Calculated properties

oxidation of the Ge–H bond in the Ge cluster model Ge(GeH3)F2-H by peracetic acid in aqueous solution, 3 more waters included explicitly, 1 mol dm⁻³ etchant, oxidation proceeds stepwise; ωB97M-V/C-PCM//B3LYP-D4 (remark: this method missed its lab check; probably too high, as this functional overestimates saddles with a long O-O bond; ωB97M-V's barriers for Ge and SiGe are far above those from measured etch rates); Gibbs free energy barrier at 25 °C (largest rise from the reactants or any preceding minimum) 131.1 kJ mol⁻¹; log₁₀(k_TST/s⁻¹) per bond (25 °C, [etchant] = 1 M) -10.2
α-cristobalite SiO2(101) with 4.9 single silanols per nm², band of the bend of CH bonded to two C and Ru (mixed with the C-C stretch of CH bonded to two C and Ru; the 4th highest in wavenumber of 5 such; one mode per cell) at the reacting site before the step O-Ru(C5H5)* + H2O → O-Ru(OH)* + CpH (earlier: RuCp2 binds at O-H and loses Cp as CpH), 1.6 nm² cell; rev-vdW-DF2 (remark: such values missed their lab check in r2SCAN+rVV10); harmonic vibrational frequency 963 cm^-1
zincblende SiGe (F-43m, #216), interstitial Cr atom, an ordered alloy, charge +1, spin 5/2, about Td symmetry, nucleus: Ge with 4 Si at 2.39 to 2.40 Å, 4.9 Å from the atom with the most spin, mean of 4 alike; r2SCAN on HSE06 geometries; ∫(ρ↑ − ρ↓) dV over the atom's Voronoi cell 0.008 electrons
bare W(110), band of the bend of CH bonded to two C and W (mixed with the C-C stretch of CH bonded to two C and W; bend of CH bonded to two C and two W; the 3rd highest in wavenumber of 7 such; one mode per cell) at the reacting site after the step aniline → NHPh* + H* (aniline dissociates at a bond to H), 1.1 nm² cell; rev-vdW-DF2 (remark: not checked against measurements; the product may have lower forms); IR intensity per cell with the field normal to the surface 0.1 km/mol
cubic SrTiO3 (Pm-3m, #221), Zn at the Ti position; DD-RSH-CAM (remark: this charge state isn't settled); nearest-neighbor Zn-O distance (charge state +2) 1.93 Å; zinc displacement from the lattice site in the +2 charge state 0.21 Å
non-crystalline In-Ga oxide of metal composition In:Ga = 1:1, Ga atom (with a share of the trapped electrons; neighbours O at 1.90, 1.93 and 1.93 Å; nearest metal Ga at 2.66 Å; 1.64 Å from the defect) at an O vacancy (charge 0; the missing O was bonded to 3 Ga; nearest metals Ga at 1.5 Å, Ga at 1.6 Å, Ga at 2.4 Å, In at 3.4 Å and Ga at 3.4 Å); r²SCAN (remark: a learned potential made the glass); defect-induced increase in the s-electron population of the atom's sphere 0.08
dissociative attachment process e + C6F6 → F⁻ + C6F5 in the gas phase, parent molecule: hexafluorobenzene; CCSD(T)//ωB97X-D3(BJ) (remark: not checked against measurements); Eth (thermochemical, 0 K) 1.86 eV
4H-SiC, B at the Si position paired with Ga at the Si position, 4H polytype, charge -1, spin 1/2, on the hexagonal site of Si and the hexagonal site of Si, about C1 symmetry, nucleus: B with 4 C at 1.67 to 1.82 Å, part of the defect, 1.67 Å from the atom with the most spin; HSE06 (remark: in a test radical the isotropic part was over 25% off the all-electron value); isotropic component of the boron-11 hyperfine interaction -19.3 MHz; ¹¹B anisotropic hyperfine constant b (A∥ = a + 2b) 1.57 MHz
non-crystalline In-Zn oxide of metal composition In:Zn = 2:1, Zn atom (bonded to 4 O at 1.94 to 2.18 Å), pristine structure from quench run 6; LAK on r2SCAN geometries (remark: such values missed their lab check; a learned potential made the glass); nuclear quadrupole coupling constant C_Q of ⁶⁷Zn 28.2 MHz
Si0.75Ge0.25(110)/SiO2 interface with Si0.75Ge0.25 pseudomorphically strained to Si, Si dangling bond (backed by three Si, a centre of the Pb family) near the interface, 0.7 Å into the Si0.75Ge0.25 from interface 2, total charge 0, reaction: Si-H → H in one of that atom's back bonds; r2SCAN + transition-state theory with a kT/h prefactor (remark: one path at one site in one model; the same calculation in HSE06 missed its lab check); decadic logarithm of the forward rate constant in 1/s, corrected for zero-point energy, at 125 °C -11.2; decadic logarithm of the forward rate constant in 1/s, corrected for zero-point energy, at 400 °C -1.1
HfZrO4 (Cmmm, #65), Ca at the Zr position; HSE06 (remark: a further charge may be stable); maximum stable charge state 1 e; q_min (lowest stable charge state) -2 e
MoP (P-6m2), Ni on Mo's site; r²SCAN (remark: not checked against measurements); Ni impurity formation energy, referenced to bulk Ni and bulk Mo 1.67 eV